| compound | space group | case | theory | remark | result |
|---|---|---|---|---|---|
| Ti2MoC2Si | P3m1 | - | HSE06 | - | D(E) averaged from about 0.4 eV below to about 0.4 eV above E_F 0.304 states/eV per atom |
| Ta4MoS3Se7 | Cm | S-site Cl (site 1 of 3), site fraction 1/9 | r2SCAN+SOC | doubtful: the cells may differ in a second way, such as a distortion that only some of them made, so their differences needn't come from the stated change | D(E) averaged from about 0.4 eV below to about 0.4 eV above E_F 0.469 states/eV per atom |
| TaNi9Zn2 | P4/mmm | - | SOGGA | - | D(E) averaged from about 0.4 eV below to about 0.4 eV above E_F 0.988 states/eV per atom; degree of spin polarisation around E_F -27.66 %; maximum site-projected spin moment 0.389 Bohr magnetons |
| Cu3NiTe4 | P-43m | Te-site Br, site fraction 1/16 | r²SCAN | - | D(E) averaged from about 0.4 eV below to about 0.4 eV above E_F 0.603 states/eV per atom |
| Au5In6Sb4 | P1 | Pb substituting for In (site 5 of 6), 1 in 12 | r²SCAN | - | D(E) averaged from about 0.4 eV below to about 0.4 eV above E_F 0.356 states/eV per atom |
| Ti4C3Ge | P63/mmc | Ti-site Hf (6-fold site), 12.5% Hf substitution | HSE06 | - | D(E) averaged from about 0.4 eV below to about 0.4 eV above E_F 0.229 states/eV per atom |
| BaPd8P2 | C2/m | - | EV93 | - | D(E) averaged from about 0.4 eV below to about 0.4 eV above E_F 0.433 states/eV per atom |
| Ca2Pt4Zn3Sn | P-4m2 | neutral Zn-site vacancy (8-fold site), 30-atom host supercell | rVV10 | - | D(E) averaged from about 0.4 eV below to about 0.4 eV above E_F 0.358 states/eV per atom |
| 2H-niobium diselenide | P63/mmc | Nb-site Mo, site fraction 1/8 | rVV10 | - | D(E) averaged from about 0.4 eV below to about 0.4 eV above E_F 0.708 states/eV per atom |
| PdNiZn5 | P4/mmm | - | TASK | - | D(E) averaged from about 0.4 eV below to about 0.4 eV above E_F 0.307 states/eV per atom |
| Ru6IrAg | P4/mmm | neutral Ag-site vacancy, 32-atom host supercell | HSE06 | - | D(E) averaged from about 0.4 eV below to about 0.4 eV above E_F 0.941 states/eV per atom |
| SrAu3Zn2 | P6/mmm | Li substituting for Zn, 16.7% Li | PBEsol+D3(BJ) | - | D(E) averaged from about 0.4 eV below to about 0.4 eV above E_F 0.387 states/eV per atom |